Calculated properties

crystal	case	functional	remark	ΔE_elec of reaction [eV]	reaction free energy at 200 °C with each gas at 1 bar [eV]	reaction free energy at 300 °C with each gas at 1 bar [eV]	reaction free energy at 400 °C with each gas at 1 bar [eV]
the reaction Mo(CH2CHCHCH2)3(g) + 6 N2H4(g) → Mo(s) + 12 HCN(g) + 15 H2(g)	-	rev-vdW-DF2	this method missed its lab check, putting depositions too far uphill	13.23	-4.20	-7.01	-9.85
reaction Rh(EtCp)(chd)(g) + 69/2 H2O2(g) → Rh(s) + 13 CO2(g) + 43 H2O(g)	chd: 1,3-cyclohexadiene	RPBE//rev-vdW-DF2	this method missed its lab check, putting depositions too far uphill	-109.67	-123.70	-126.48	-129.17